Simulation summary

rev-vdW-DF2 predicts that the band of the bend of OH bonded to Hf and Si (one mode per cell) at the reacting site before the step O-H* + O-HfI3* → (O)2HfI2* + HI (earlier: HfI4 binds at O-H and loses I as HI) on amorphous SiO2 with 4.1 OH per nm² (1.5 nm² cell) (remark: such values missed their lab check in r2SCAN+rVV10; one small patch, and a learned potential made the glass) has a harmonic wavenumber of 1209 cm-1.
RPBE at r²SCAN's lattice predicts that Mg on Si's site next to Ti on Si's site in β-Si3N4 (P63/m) (charge -1, C1 symmetry, local vibrational mode: the 2nd highest of 4, mostly of atoms other than the defect's Mg) (remark: may lie within the host's longitudinal optical band) has a harmonic wavenumber of 1126 cm-1.
rev-vdW-DF2 gives the band of the antisymmetric deformation of CH3 bonded to Al (4 modes per cell) at the reacting site after the step O-SiMe3* + AlMe3 → O-AlMe2* + SiMe4 (earlier: SiMe3(NMe2) binds at O-H and loses NMe2 as HNMe2) on hydroxylated α-Al2O3(0001), with 15.3 bridging OH per nm² (1.4 nm² cell) (remark: such values missed their lab check in r2SCAN+rVV10; the product may have lower forms) a mean harmonic wavenumber weighted by IR intensity of 1425 cm-1.
rev-vdW-DF2 predicts that the band of the Ru-C stretch of C bonded to O and Ru (2 modes per cell) at the reacting site after the step W(CO)5* → W(CO)4* + CO* (earlier: W(CO)6 dissociates at its bond to CO) on bare Ru(0001) (1.0 nm² cell) (remark: such values missed their lab check in r2SCAN+rVV10; the product may have lower forms) has a mean harmonic wavenumber weighted by IR intensity of 467 cm-1.
DFT-r2SCAN predicts that Ta on Mo's site next to interstitial H in 2H-MoS2 (P63/mmc) (2H polytype, at the measured lattice, charge 0, C2v symmetry, local vibrational mode: the highest of 4) has a harmonic wavenumber of 1562 cm-1 and a harmonic frequency with the defect's H replaced by D of 1108 cm-1.
r²SCAN+rVV10 gives a gain peak (mostly the C-H stretch of CH bonded to two C and Ru) in the infrared difference spectrum (after less before, reacting groups only, field normal to the surface, 20 cm-1 line width) of the step O-H* + RuCp2 → O-Ru(C5H5)* + CpH on hydroxylated monoclinic HfO2(-111), with 2.3 terminal OH and 2.3 bridging OH per nm² (1.3 nm² cell) (remark: such values missed their lab check in r2SCAN+rVV10; the product may have lower forms) a harmonic wavenumber of 3238 cm-1.
DFT-PBEsol gives the band of the antisymmetric B-Cl stretch of Cl bonded to B (one mode per cell) at the reacting site after the step BCl3(g) → BCl2* + Cl* (at two bonded surface atoms (bare Si and bare Si)) on otherwise H-covered Si(110) (1.3 nm² cell) (remark: the product may have lower forms) a harmonic wavenumber of 885 cm-1.
DFT-r2SCAN gives a complex of As incorporated on the Te sublattice and Cl incorporated on the Te sublattice in zinc-blende CdTe (charge 0, Cs symmetry, further mode above the host's phonon bands: the 3rd highest of 3, largest on an As with 4 Cd as neighbours) (remark: the structure may be metastable in r2SCAN) a harmonic wavenumber of 200 cm-1.
DFT-r2SCAN predicts that a complex of Al incorporated on the Si sublattice and an O interstitial defect in 4H-SiC (4H polytype, charge +1, Cs symmetry, local vibrational mode: the highest of 4, mainly a stretch of C-O) has a harmonic wavenumber of 1261 cm-1, a ¹⁸O-labelled mode wavenumber in the harmonic approximation (label replacing the ¹⁶O of the defect) of 1232 cm-1 and a wavenumber ν̃ in the harmonic approximation (C-13 rather than C-12 at a site 1.33 Å away from the defect's O) of 1233 cm-1.
HSE06 at r²SCAN's lattice predicts that a complex of Al incorporated on the Zn sublattice and In incorporated on the Zn sublattice in cubic ZnSe (charge 0, Cs symmetry, local vibrational mode: the highest of 3, mainly a stretch of Se-Al) has a harmonic vibrational frequency (64-site supercell, single k-point) of 359 cm-1.
PBEsol at r²SCAN's lattice gives a complex of Ca incorporated on the Y sublattice and N incorporated on the O sublattice in bixbyite Y2O3 (charge +3, C1 symmetry, local vibrational mode: the 3rd highest of 3, mostly of atoms other than the defect's N) (remark: its lab check passed, but had no case like this) a harmonic wavenumber of 676 cm-1.
rev-vdW-DF2 gives the band of the O-H stretch of hydrogen-bonded OH bonded to In and Zr (one mode per cell) at the reacting site after the step O-ZrCl3* + H2O → O-ZrCl2(OH)* + HCl (earlier: ZrCl4 binds at O-H and loses Cl as HCl) on amorphous InGaZnO4 surface model (OH coverage = 6.9 nm⁻²) (cell area 1.2 nm²) (remark: such values missed their lab check in r2SCAN+rVV10; one small patch, and a learned potential made the glass; other bonds also changed, which the equation doesn't show; the product may have lower forms) a harmonic wavenumber of 2928 cm-1.
PBEsol at r²SCAN's lattice predicts that B on Al's site next to Y on Al's site in wurtzite AlN (P63mc) (charge 0, Cs symmetry, local vibrational mode: the 2nd highest of 3) (remark: may lie within the host's longitudinal optical band) has a harmonic wavenumber of 935 cm-1.
HSE06 at r²SCAN's lattice predicts that N on O's site in hexagonal La2O3 (P-3m1) (charge +4, at a 4-fold site of O, C1 but nearly Cs symmetry, local vibrational mode: the 2nd highest of 3, an asymmetric O-N-O stretch) (remark: its lab check passed, but had no case like this) has a harmonic wavenumber of 996 cm-1.